{"compound": "IrRhPt10", "space_group": "C2/m", "system": "+3% biaxial strain in the (001) plane", "method": "PBEsol", "frequency of the lowest Γ-point optical mode (negative values denote imaginary frequencies) [cm⁻¹]": 79.40}
{"compound": "Ba6S5Te", "space_group": "C2/m", "method": "HSE06", "frequency of the lowest Γ-point optical mode (negative values denote imaginary frequencies) [cm⁻¹]": 60.59}